Computed values

KZn8GaAl10S24 (P1, #1), (10-1)-oriented surface by r²SCAN -> E_surf 0.6 J/m^2
Ni3Ru2Al6 (Immm, #71), (101)-oriented surface, no spin by r²SCAN -> E_surf 2.2 J/m^2